GeSe₂ (amorphous), reaction Ge-Se + H2O → Ge-OH + H-Se of one molecule with one Ge-Se bond, molecule alongside, prior to cleavage of one 2.34 Å bond chosen for its low-lying saddle point, between the attacked Ge (bonded to 4 Se) and the leaving Se (bonded to 2 Ge, angle at Se 103°) / r2SCAN+rVV10 (remark: a learned potential made the glass) / distance of the departing selenium atom from the attacked germanium atom 2.35 Å / distance from the molecule-derived O to the attacked Ge site 2.84 Å / d(O_molecule–H_transferred) 0.98 Å / distance between the leaving-group selenium and the transferring hydrogen 3.68 Å